Calculated properties

When tetragonal CaBaAsF (P4/nmm, no. 129) is calculated with r2SCAN+SOC, the energy of formation is -2.4 eV per atom.
We ran DFT (PBEsol) on tetragonal Al₂CTe (I4̄2d, no. 122) and found that its volume is 18 Å³ per atom.
We ran r2SCAN meta-GGA on Cu3InAl2 (P4/mmm) and found that its energy of formation is -0.1 eV per atom.
We ran EAM (force field) on tetragonal CuAu₃ (I4/mmm, no. 139) ((100) plane strained biaxially by -2.4%) and found that its energy relative to the unstrained cell is 3.542 meV/atom and its mean in-plane stress, positive in tension is -1.841 GPa.
When trigonal Ga₂In₂NSb₃ (P3m1, no. 156) (+2.4% [112̄0]/[0001] shear strain) is calculated with DFT (PBEsol), the density of states within about 0.2 eV of the Fermi level is 0.196 states/eV per atom, the energy relative to the unstrained cell is 0.956 meV/atom and the shear stress is 0.488 GPa.
We ran MS-B86bl on YAg2GaS4 (I-4) (on the lattice of ScAg2GaS4) and found that its computed band gap is 2.0 eV.
We ran DFT (PBEsol) on trigonal Sb₃AlAs₄ (P3m1, no. 156) (remark: doubtful) and found that its lattice constant c is 18.35 Å.
When rhombohedral Sn₂ScLiO₆ (R3, no. 146) (+1.2% uniaxial deformation along [0001]) is calculated with PET-OMat-S (machine-learned potential), the volume is 12 Å³ per atom.